{"compound": "InSb₃S₆", "space_group": "R3m, #160", "method": "DFT (r2SCAN)", "remark": "doubtful: it includes the strain energy of another functional's geometry", "energy of formation [eV/atom]": -0.36}
{"compound": "RuCoNi", "space_group": "I4mm", "method": "PET-OMat-S (machine-learned potential)", "bulk modulus [GPa]": 187}